DFT results

Formula; Symmetry; System; Functional; Remark; Electron work function [eV]
AlVTe4; P2/m, #10; two-dimensional crystal, 1L; PBE+D3(BJ); -; 4.90
IrPtGeSi; Pmn21, #31; (100) slab, 10.8 Å thick; DFT (LDA); -; 4.92
NiAl5; C2/m, #12; (100) slab, 6.7 Å thick; DFT-r2SCAN; -; 4.16
HfTiC2; R-3m, #166; (11-20) slab, 6.3 Å thick; DFT (LDA); -; 3.66
B32 LiZn; -; (111) slab, 3.6 Å thick; DFT-PBE; -; 2.92
Ti2MoSi6; C222, #21; (001) slab, 6.5 Å thick; DFT (LDA); -; 4.00
Ni2GeSi; -; film, in (100) orientation,, ca. 9 Å thick, outermost germanium exchanged for palladium; DFT-PBEsol; -; 4.94
TiSi; Cmmm, #65; (010) slab, 10.3 Å thick; DFT-PBE; -; 3.67
Sb; -; film, in (0001) orientation,, ca. 15 Å thick, outermost antimony exchanged for arsenic; DFT-PBEsol; -; 4.90
CuAl2-type CrSb2; I4/mcm, #140; (101) slab, 8.6 Å thick; DFT (LDA); -; 4.58
Pt2GeSi; Pmn21; (100) surface, 3.7 Å film; WC; doubtful; 4.92
Ru3Pt; Imm2, #44; (100) slab, 4.1 Å thick; DFT-r2SCAN; -; 4.61
ThCr2Si2-type BaPd2As2; -; (100) slab, 6.8 Å thick; PW91; -; 3.49
YScPb; I4/mmm, #139; (100) slab, 4.5 Å thick; DFT-PBE; -; 3.31
Zr4TiC5; C2/m, #12; (100) slab, 14.2 Å thick; PW91; -; 2.95
D022 NbGa3; -; (100) slab, 5.7 Å thick; DFT-PBEsol; -; 4.48